First-principles data

Task: estimate the r²SCAN+rVV10//rev-vdW-DF2 result for Mo/N-terminated β-Mo2N(001) with adsorbed MoF2 (remark: the same calculation in rev-vdW-DF2 missed its lab check).
Answer: formation energy relative to Mo(s), HF(g) and H2(g) -2.09 eV

Q: What does rev-vdW-DF2 give for Ru(acac)2 adsorbed on Si-precovered Ru(0001) (15.7 Si/nm²) (1.59 nm² cell, acac: acetylacetonate) (remark: this method missed its lab check on clean surfaces; the search may have missed a lower arrangement of the layer)?
A: The formation energy relative to Ru(s), CH4(g), H2O(g) and H2(g) is 8.42 eV.

Q: What does rev-vdW-DF2 give for SiHCl2 adsorbed on the Mo (110) facet (remark: this method missed its lab check; some starts fell apart, so it may be short-lived)?
A: The formation energy relative to HCl(g), SiH4(g) and H2(g) is -3.74 eV.

Task: estimate the optB88-vdW//rev-vdW-DF2 result for N(CH3)2 adsorbed on (10-11)-oriented ε-TaN terminated by nitrogen atoms (remark: the same calculation in rev-vdW-DF2 missed its lab check).
Answer: formation energy relative to CH4(g), NH3(g) and H2(g) -0.08 eV

Q: What does RPBE//rev-vdW-DF2 give for CN on Al-terminated gamma-TiAl(110) (remark: the same calculation in rev-vdW-DF2 missed its lab check)?
A: The formation energy relative to CH4(g), NH3(g) and H2(g) is 2.17 eV.

Task: estimate the optB88-vdW//rev-vdW-DF2 result for SiF/NbSi2(10-12) (Si-terminated) (remark: the same calculation in rev-vdW-DF2 missed its lab check).
Answer: formation energy relative to HF(g), SiH4(g) and H2(g) -1.78 eV

Task: estimate the r²SCAN+rVV10//rev-vdW-DF2 result for BBB/Al3Ta(110) (Al-terminated) (remark: the same calculation in rev-vdW-DF2 missed its lab check).
Answer: formation energy relative to BH3(g) and H2(g) -0.81 eV

Q: What does DFT-HSE06 give for interstitial molecular O2 in amorphous In-Ga-Zn-O with In:Ga:Zn of 1:3:2 (next to a void, where at charge 0 it settles as triplet-state O2, both O atoms lacking metal bonds, Fermi level at the bottom of the conduction band, O2 gas as the reference state) (remark: a learned potential made the glass; not checked against measurements, and a related check on crystals missed; without dispersion; one site in one model)?
A: The defect formation energy E^f[X^q] for q = 0 is 0.89 eV, the defect formation energy E^f[X^q] for q = -1 is 0.16 eV and the defect formation energy E^f[X^q] for q = -2 is -0.57 eV.

Task: estimate the DFT-r2SCAN result for oxygen interstitial (O_i) in low-density amorphous InGaZnO4, density 5.24 g/cc (at a site where it rests at charge 0 as a peroxide ion, with O bonded to Ga at 1.93 Å, In at 2.14 Å, and O bonded to In at 2.24 Å, Zn at 2.31 Å, In at 2.31 Å, Fermi level at the conduction band minimum, against ½O2) (remark: a learned potential made the glass; not checked against measurements, and a related check on crystals missed; one site in one model).
Answer: defect formation energy E^f[X^q] for q = 0 0.89 eV and defect formation energy E^f[X^q] for q = -2 -0.38 eV

Task: estimate the RPBE//rev-vdW-DF2 result for SiCl2N(CH3)2 on the mixed cobalt/silicon-terminated CoSi (100) surface (remark: the same calculation in rev-vdW-DF2 missed its lab check).
Answer: formation energy against CH4(g), NH3(g), SiH4(g), HCl(g) and H2(g) -0.14 eV

Q: What does optB88-vdW//rev-vdW-DF2 give for SiH3SiH2 on acac-precovered Rh(111) (1.3 acac/nm²) (1.57 nm² cell, acac: acetylacetonate) (remark: the same calculation in rev-vdW-DF2 missed its lab check on clean surfaces)?
A: The formation energy relative to SiH4(g) and H2(g) is 1.32 eV.

Task: estimate the DFT-r2SCAN result for a single N2 molecule in an interstitial position in amorphous Ga2O3 (at a void-edge site hosting molecular N2 at q = 0, neither N coordinated to a metal, E_F = E_C, N2 gas reference) (remark: a learned potential made the glass; not checked against measurements; without dispersion; one site in one model).
Answer: defect formation energy E^f[X^q] for q = 0 0.48 eV

Task: estimate the rev-vdW-DF2 result for Ni(CH3N(CH3)CH2C(CH3)O) on the Al/Ni-terminated NiAl(110) surface (remark: this method missed its lab check).
Answer: formation energy referenced to solid Ni and gas-phase CH4, H2O, NH3 and H2 4.50 eV

Task: estimate the DFT-r2SCAN result for self-trapped holes (a peroxide at charge +2) in amorphous In-Ga-Zn oxide (In:Ga:Zn = 4:1:1) (on atoms within a few Å of an O site at the top of the valence band, originally bonded to Zn at 1.91 Å, Zn at 1.91 Å, In at 2.12 Å, Fermi level at the conduction band minimum, against the perfect film) (remark: a learned potential made the glass; not checked against measurements, and a related check on crystals missed; a single hole may be bound too weakly; one site in one model; the holes would rather be in the valence band).
Answer: defect formation energy E^f[X^q] for q = +1 1.13 eV

Q: What does optB88-vdW//rev-vdW-DF2 give for C2H5/RuAl(100) (Al-terminated) (remark: the same calculation in rev-vdW-DF2 missed its lab check)?
A: The formation energy relative to CH4(g) and H2(g) is 0.67 eV.

Task: estimate the RPBE//rev-vdW-DF2 result for IrCl on Ir(111) with 5.8 preadsorbed I atoms per nm² (in-plane cell area 1.03 nm²) (remark: the same calculation in rev-vdW-DF2 missed its lab check on clean surfaces).
Answer: formation energy relative to Ir(s), HCl(g) and H2(g) 0.59 eV and ΔE_ads relative to the clean surface (positive = weaker adsorption) 0.49 eV